With rev-vdW-DF2, we obtain for an adlayer of HCOO on Mo(321) (1.11 nm² cell) a mean formation energy per adsorbate (10.8 per nm², against H2O(g), CH4(g) and H2(g)) of 0.67 eV and a mean formation energy per adsorbate (11.7 per nm², against H2O(g), CH4(g) and H2(g)) of 0.83 eV. With rev-vdW-DF2, we obtain for an adlayer of acac on Ru(10-15) (1.69 nm² cell, acac: acetylacetonate) (remark: not checked against measurements) a mean formation energy per adsorbate (0.6 per nm², against CH4(g), H2O(g) and H2(g)) of 2.88 eV, a mean formation energy per adsorbate (1.2 per nm², against CH4(g), H2O(g) and H2(g)) of 3.18 eV, a mean formation energy per adsorbate (1.8 per nm², against CH4(g), H2O(g) and H2(g)) of 3.23 eV, a mean formation energy per adsorbate (2.4 per nm², against CH4(g), H2O(g) and H2(g)) of 3.29 eV, a mean formation energy per adsorbate (3.0 per nm², against CH4(g), H2O(g) and H2(g)) of 3.71 eV and a mean formation energy per adsorbate (4.1 per nm², against CH4(g), H2O(g) and H2(g)) of 4.18 eV. With rev-vdW-DF2, we obtain for the CN adlayer on Mo/Si-terminated t-MoSi2(110) (surface cell area 1.25 nm²) (remark: not checked against measurements; the surface itself rearranges) a mean formation energy per adsorbate (11.2 per nm², against CH4(g), NH3(g) and H2(g)) of 3.05 eV, a mean formation energy per adsorbate (12.0 per nm², against CH4(g), NH3(g) and H2(g)) of 3.18 eV and a mean formation energy per adsorbate (12.8 per nm², against CH4(g), NH3(g) and H2(g)) of 3.27 eV. With r2SCAN+rVV10//rev-vdW-DF2, we obtain for an adlayer of Cp on Si/Ti-terminated C54-TiSi2(131) (axes a < b < c) (1.11 nm² cell) (remark: not checked against measurements) a mean formation energy per adsorbate (0.9 per nm², against CH4(g) and H2(g)) of 4.55 eV, a mean formation energy per adsorbate (1.8 per nm², against CH4(g) and H2(g)) of 4.63 eV, a mean formation energy per adsorbate (2.7 per nm², against CH4(g) and H2(g)) of 5.11 eV and a mean formation energy per adsorbate (3.6 per nm², against CH4(g) and H2(g)) of 5.44 eV.